Calculated properties

formula, symmetry, system, method, remark, result
nitrogen dangling bond with two N–Si back bonds near the interface between SiO2 and Si3N4, -, "4.9 Å into the amorphous Si3N4 from interface 1, total charge 0, reaction: N-H → bare N + H on a nearby anion", HSE06, one path at one site in one model; not checked against measurements, activation energy of the forward reaction 2.09 eV; reverse reaction barrier 0.37 eV; energy of the final state relative to the initial state 1.72 eV
gas-phase dissociative attachment (e + ZrH3(SH) → SH⁻ + ZrH3), -, -, CCSD(T)//ωB97X-D3(BJ), not checked against measurements, minimum energy thermochemically required for the reaction at 0 K 1.81 eV
amorphous indium gallium oxide with an atomic In:Ga ratio of 3:1, -, "O atom (bonded to 2 In and 1 Ga at 1.82 to 2.15 Å), no defects, quench #1", r2SCAN, "such values missed their lab check; a learned potential made the glass; the sign means little, as η is near 1", C_Q(¹⁷O) -4.32 MHz; asymmetry parameter η of the electric field gradient tensor 0.98
otherwise H-covered 4H-SiC(000-1), -, "reaction H(g) + CH3* → CH2* + H2(g) (abstraction by a radical) at a surface C atom, a neighbouring C bears H, 0.98 nm² cell", RPBE//r2SCAN+rVV10, not checked against measurements, "adsorption energy of the reactant before it reacts (negative values mean binding) 0.08 eV; reaction energy ΔE, separated reactants → separated products -0.47 eV; ΔE_rxn from the separated reactants to the adsorbed products, prior to desorption -0.46 eV; energy required to desorb the gaseous product -0.01 eV"
TiSi2, #70, "isolated 0.85 nm thick (001) slab, a < b < c, 4 atomic layers thick, T = 300 K, transport along [1-10]", PBEsol on rescaled r2SCAN geometries, not checked against measurements, G_ball/W (ΔE_F = -0.2 eV) 6.12 G₀/nm; G_ball/W (ΔE_F = -0.1 eV) 6.49 G₀/nm; G_ball/W (ΔE_F = +0.1 eV) 7.52 G₀/nm; G_ball/W (ΔE_F = +0.2 eV) 7.68 G₀/nm
reaction Ru(CO)5(g) + 5/2 O2(g) → Ru(s) + 5 CO2(g), -, -, ωB97M(2) with measured sublimation enthalpies, the same calculation in ωB97M-V missed its lab check, ΔH(298 K) of reaction -12.22 eV
"OH- and H-passivated Ge(100)-2×1 (one of each per dimer, OH lining one side of the row and H the other)", -, "N atom (in C9H24HfN3; bonded to 2 C and Hf; one of 3 alike) of the adsorbed product of the step O-H* + Hf(NEtMe)4 → O-Hf(NEtMe)3* + HNEtMe, at a coverage of 0.78/nm²", r2SCAN ΔSCF on r2SCAN+rVV10 geometries, "its lab check passed, but had no case like this; the product may have lower forms", "N 1s binding energy (referenced to the vacuum level of the adsorbate-free surface, calibrated to one measured line) 402.28 eV"
gas-phase insertion reaction of SiCl2 with NbCl5 giving Nb(SiCl3)Cl4, -, -, PBE0-D3(BJ)//ωB97X-D3(BJ), the same calculation in ωB97M-V missed its lab check on transition metals' reaction enthalpies, ΔH_r(T = 298 K) -149.5 kJ/mol
clean Al(111), -, "band of the Mo-O stretch of O bonded to Mo (one mode per cell) at the reacting site after the step MoOCl4 → MoOCl3* + Cl*, 1.1 nm² per periodic cell", r2SCAN+rVV10, such values missed their lab check in r2SCAN+rVV10; the product may have lower forms, vibrational frequency in the harmonic approximation 986 cm⁻¹
gaseous RhCp(C2H4)2, -, name: (cyclopentadienyl)bis(ethylene)rhodium, r2SCAN-D4//ωB97X-D3(BJ), not checked against measurements, first vertical ionization energy 7.28 eV; ionization energy (adiabatic) 6.84 eV
free pair of neutral gallium atoms, -, "lowest-energy state found, with respect to the isolated atoms", scalar-relativistic ωB97M-V, not checked against measurements, interatomic potential energy U(r) at r = 2 Å -0.030 eV; interatomic potential energy U(r) at r = 2.2 Å -0.829 eV
gaseous CoH(CO)2, -, name: dicarbonylhydridocobalt, PBE0-D3(BJ)//ωB97X-D3(BJ), not checked against measurements, first vertical ionization energy 8.60 eV; ionization energy (adiabatic) 7.61 eV; EA (vertical) 0.92 eV
clean Ge(001)-(2×1) surface with Si as the topmost atomic layer, -, "reaction SiH2Cl2(g) → SiHCl2* + H* (dissociative adsorption) at the two atoms of one dimer (bare Si and bare Si), in-plane supercell area 2.56 nm²", rev-vdW-DF2//r2SCAN+rVV10, not checked against measurements, "adsorption energy of the reactant before it reacts (negative values mean binding) -0.35 eV; reaction energy with the separated reactants as the zero of energy, to the product -2.10 eV"
amorphous SiO2 with 4.1 F per nm², -, "etch step (*O)SiF3 + HCl(g) → *OH + SiClF3(g) (HCl breaking the last Si-O back bond; once the site has reacted with 1 HF), at the Si that starts bonded to F at 1.56, F at 1.57, F at 1.57 and O at 1.61 Å, whose 1.61 Å bond breaks, 1.45 nm² cell", HSE06-D3(BJ)//r2SCAN+rVV10 with a ωB97M-V cluster correction, "not checked against measurements; one patch of a glass that a learned potential made; one site of one small amorphous model; the surface is metastable, as it has a lower form", ΔE_ads prior to reaction (< 0 when bound) -0.18 eV; overall reaction energy (isolated reactants to isolated products) 0.29 eV; ΔE (separated reactants → adsorbed products) -0.08 eV; E_des of the gaseous product 0.37 eV
F on O's site in amorphous In-Ga-Zn oxide (In:Ga:Zn = 2:1:3), -, "at an O site originally bonded to Ga at 1.86 Å, Zn at 1.99 Å, Zn at 2.07 Å, In at 2.24 Å", r2SCAN, a learned potential made the glass; not checked against measurements; one site in one model, "O vacancy filling energy relative to ½F2 (q = 0 empty, q = +1 filled, E_F at the CBM, negative if exothermic) -3.81 eV"
dissociation of adsorbed Al(CH3)3I into adsorbed Al(CH3)3 and I on the Al/Sc-terminated Al3Sc(111) surface, -, -, rev-vdW-DF2, this method puts whole depositions too far uphill; an adsorbate has partly split, reaction energy with each species adsorbed separately -0.38 eV
amorphous InGaZnO4 (cooled at 270 K/ps), -, "O atom (bonded to 2 Ga and 1 Zn at 1.84 to 1.91 Å), defect-free, quenched sample 3", r2SCAN, such values missed their lab check; a learned potential made the glass, C_Q(¹⁷O) 4.63 MHz; asymmetry parameter η of the electric field gradient tensor 0.16
F-terminated m-ZrO2(-111) (18.0 F nm⁻²), -, "reaction Zr* + F* + CH4(g) → Zr(CH3)* + HF(g) at a top Zr atom (originally bonded to already come out onto the surface, 6.4 Å from its site, and has 6 F), rebuilt surface structure, A_cell = 1.33 nm²", r2SCAN+rVV10, "not checked against measurements; includes a rearrangement of the surface; the surface has many rebuilt forms, and lower ones may exist; the surface is metastable, as it has a lower form", reaction energy of the ligand's uptake 2.36 eV
gas-phase oxidative addition Ru(C2H5)Cp(CO) + H2 → RuH2(C2H5)Cp(CO), -, -, PW6B95-D3(BJ)//ωB97X-D3(BJ), "the same calculation in ωB97M-V missed its lab check on activation energies; part of the path wasn't followed, so the barrier may be higher; a lower saddle may exist; one step's saddle wasn't found in DFT", 298 K enthalpy of the transition structure for elementary step 1 of 2 on the singlet PES relative to infinitely separated reactants 58.4 kJ/mol
amorphous HfO2 film surface with an areal OH density of 6.7/nm², -, "reaction O-H* + HfCp2Me2 → O-Hf(C5H5)2Me* + CH4 (HfCp2Me2 = bis(cyclopentadienyl)dimethylhafnium) at a full inhibitor layer of (dimethylamino)trimethylsilane (bound by SiMe3(NMe2) + H* → SiC3H9* + C2H7N; 2.5 per nm²), less one molecule per cell,, cell footprint 1.19 nm², gas pressure set to 10 Pa", transition-state theory on r2SCAN+rVV10, not checked against measurements; one patch of a glass that a learned potential made; with estimated vibrations, "lg(r_net / s⁻¹) per site, competing pathways excluded, T = 150 °C -4.9; lg(r_net / s⁻¹) per site, competing pathways excluded, T = 250 °C -4.5; lg(r_net / s⁻¹) per site, competing pathways excluded, T = 350 °C -4.2"
zero-bias junction of w-AlN(0001) with Ti-terminated TiC(111) on both sides, -, "8 cation layers thick, rock-salt TiC strained to match the film, abrupt interfaces, single domain", r2SCAN+rVV10, not checked against measurements, out-of-plane internal field E_int in the film (positive if parallel to the polarization) 4.7 MV/cm
an O vacancy near the interface of amorphous Al2O3 on amorphous SiO2, -, "4.4 Å into the amorphous Al2O3 from interface 1, at a site bonded to 3 Al", HSE06, one site in one model; this method missed its lab check, effective Hubbard correlation energy U of the defect at charge -1 -0.24 eV
electron-impact polar dissociation of Ir(PH3) gas to Ir⁻ + PH3⁺, -, -, B2GP-PLYP-D3(BJ)//ωB97X-D3(BJ), not checked against measurements, minimum energy thermochemically required for the reaction at 0 K 10.51 eV
Si, -, "substitutional Sc dopant, charge 0, spin 1/2, about Cs symmetry, nucleus: Sc with 4 Si at 2.61 to 2.67 Å, part of the defect, 2.67 Å from the atom with the most spin", DD-PBE0 on HSE06 geometries, not checked against measurements; sensitive to the k-mesh, e²qQ/h of ⁴⁵Sc 1.21 MHz
monoclinic P21/c HfO2 co-doped with La (12.5%) and Ta (12.5%) on the cation sublattice, -, "0 GPa, Hf24La4Ta4O64 quasirandom supercell, single configuration", HSE06, not checked against measurements, minimum pseudocubic lattice parameter 5.191 Å; intermediate edge length of the pseudocubic cell 5.226 Å; longest cell edge in the pseudocubic setting 5.384 Å
SiClCH3* → CH3* + SiCl* on Si-terminated CoSi2(111), -, -, harmonic transition-state theory on RPBE//rev-vdW-DF2, -, "log10 k_fwd (s⁻¹) at 200 °C -2.0; log10 k_fwd (s⁻¹) at 300 °C 0.6; log10 k_fwd (s⁻¹) at 400 °C 2.4; log10 of the reverse rate constant in s⁻¹ at 300 °C, per site at unit coverages 0.9"
gas-phase reaction GeCl3(OEt) → GeCl2(OEt) + Cl, -, -, ωB97M-V//PBE0-D3(BJ), -, bond dissociation energy at 298 K (as an enthalpy) 377.5 kJ/mol; Gibbs free energy of reaction at 298 K and 1 bar 334 kJ/mol; Gibbs free energy of reaction at 500 K and 1 bar 304 kJ/mol; Gibbs free energy of reaction at 700 K and 1 bar 274 kJ/mol
gas-phase reaction ScEt3 + H2O → ScEt2(OH) + C2H6, -, -, r2SCAN-D4//PBE0-D3(BJ), not checked against measurements, 298 K reaction enthalpy -197.7 kJ/mol
isolated neutral Na–Te atom pair, -, "lowest electronic state found, interaction energy divided by the bare nuclear Coulomb repulsion", scalar-relativistic r2SCAN, not checked against measurements, screening function of the repulsive pair potential at 2.2 Å -0.000190; screening function of the repulsive pair potential at 2.4 Å -0.000489
the aqueous cleavage of the Ge-N bond of Ge(OH)3-NH2 (a cluster model of the oxidised surface of a nitride of Ge) by HF2⁻, -, "3 further explicit waters, etchant at 1 mol/L, associative path", r2SCAN-D4/SMD//B3LYP-D4, this method missed its lab check, "G(reactant complex) − G(separated reactants) at 25 °C -2.1 kJ/mol; Gibbs free energy change at 25 °C from the separated reactants to transition state 1 (Ge-F bond-forming step) 9.6 kJ/mol; G(first intermediate, adduct) − G(separated reactants) at 25 °C -39.0 kJ/mol; G(TS2) − ΣG(isolated reactants) for the Ge–F bond-forming step at 25 °C -10.2 kJ/mol; ΔG(IM2) relative to isolated reactants (adduct, T = 25 °C) -42.4 kJ/mol; free energy of the third transition state (Ge-N bond breaking) with respect to the isolated reactants at 25 °C -11.9 kJ/mol"
NH2/NH-terminated β-Si3N4(0001) with 6.0 NH2 nm⁻² and 6.0 NH nm⁻², -, "N atom (in F4H3MoN2; bonded to 2 H and N; donating an H bond to F) of the adsorbed product of the step N-MoF5* + N2H4 → N-MoF4(NHNH2)* + HF (earlier: MoF6 binds at N-H and loses F as HF), at a coverage of 0.67/nm²", r2SCAN on r2SCAN+rVV10 geometries, the product may have lower forms, "N Bader charge (ground state) -0.74 e; QTAIM charge of N in the presence of the core hole, including the hole's charge -0.93 e; increase in the adsorbate's Bader electron population with the core hole (an overestimate of the charge transfer) 0.27"
boron in-diffusion at Pt(111), -, "B coverage 2.1 atoms/nm², from the most stable surface site to the most stable subsurface site up to 2.15 Å deep", rev-vdW-DF2, not checked against measurements, overall electronic energy barrier (w/o ZPVE) 0.07 eV; shift in activation energy due to zero-point vibrations -0.02 eV; attempt frequency ν_0 (T = 300 °C) 7.3e+12 s⁻¹